Calculated properties

## LiAg3 (I4/mmm)
DFT-PBEsol results
ΔEf: -0.14 eV per atom

## Fe₄Te₇S (R3)
DFT-PBEsol results
remark: doubtful: it includes the strain energy of another functional's geometry
ΔEf: -0.17 eV per atom

## AlTi₂Si₃ (Amm2)
PET-OMAD-S (machine-learned potential) results
ΔEf: -0.64 eV per atom

## NbTaC₂ (P4/mmm)
DFT-PBEsol results
ΔEf: -0.66 eV per atom

## GaInO₃ (R-3)
vdW-DF-C09 results
remark: doubtful: it includes the strain energy of another functional's geometry
ΔEf: -1.88 eV per atom

## CuPt-ordered Ga2AsSb (R3m)
PET-MAD-S 1.6 (machine-learned potential) results
ΔEf: -0.31 eV per atom

## NaTl-type LiZn (Fd-3m)
DFT-PBE results
ΔEf: -0.22 eV per atom

## AlCuAsI (I2₁2₁2₁)
DFT-PBEsol results
remark: doubtful: it includes the strain energy of another functional's geometry
ΔEf: -0.18 eV per atom

## In2CO (P3m1)
DFT-PBE results
ΔEf: -0.08 eV per atom

## AgAl3 (C2/m)
PET-OMat-S (machine-learned potential) results
ΔEf: -0.02 eV per atom

## ThAl3 (P63/mmc)
DFT-r2SCAN results
ΔEf: -0.44 eV per atom
measured: formation enthalpy -26.7 kcal/mol, or -0.289 eV/atom (298 K)

## In₄AsP₃ (P-43m)
PET-OMat-S (machine-learned potential) results
ΔEf: -0.23 eV per atom

## Pb3CdSn2Se6 (Cmmm)
DFT (LDA) results
remark: doubtful: it includes the strain energy of another functional's geometry
ΔEf: -0.46 eV per atom

## InGa5As3Sb3 (Cm)
SevenNet-l3i5 (machine-learned potential) results
ΔEf: -0.22 eV per atom

## TaWS4 (Pmma)
r²SCAN+SOC results
remark: doubtful: it includes the strain energy of another functional's geometry
ΔEf: -1.04 eV per atom

## Al₃In₃Sb₂PAs₃ (P31m)
DFT-PBEsol results
ΔEf: -0.23 eV per atom